[HSE06] orthorhombic N₂TiV₂W(010) surface in Imm2, #44, thickness t = 4.2 Å: DOS near EF (about ±0.2 eV) = 0.289 states/eV per atom